Simulation summary

We ran rev-vdW-DF2 on monoclinic Al₂Se₂S₃ (No. 12) and found that its bulk modulus is 24 GPa.
We ran r2SCAN+rVV10 on the cubic Rb₂MnI₆(111) surface (No. 225) (slab thickness = 12.8 Å) and found that its magnetic moment is 0.33 μB per atom.
We ran GGA-PBEsol on the (101) surface of VNi (P4/nmm) (10.3 Å film) and found that its surface energy is 3.24 J/m².
We ran CAM-B3LYP on monoclinic Ac₂SeSH₂ (No. 12) and found that its theoretical band gap is 6.49 eV.